Computed values

1. Ba2IrPtO6 (Fm-3m): DFT-PBEsol calculated band gap 0.00 eV
2. Sn6Al2PN (C2/m): DFT (r2SCAN) formation energy 0.37 eV per atom